Computed values

We ran MS-B86bl on VMo5Ge2 (P-4m2, No. 115) (keeping the TiMo5Ge2 lattice) and found that its DOS near EF (about ±0.2 eV) is 0.537 states/eV per atom. When ZrNb3C2P2 (P3m1) (on the lattice of TiNb3C2P2) is calculated with DFT-HSE06, the theoretical E_gap is 0.0 eV. When Y2HfN3 (C2/m, No. 12) is calculated with DFT-r2SCAN, the V/N is 13 Å³ per atom. We ran DFT-PBEsol on Ga3AlP4 (P-43m, No. 215) and found that its V/N is 20 Å³ per atom.